Simulation summary

Compound & Symmetry & Theory & Calculated E_gap [eV] \\
\hline
ZnGa7Te8 & R3m & r2SCAN & 0.00 \\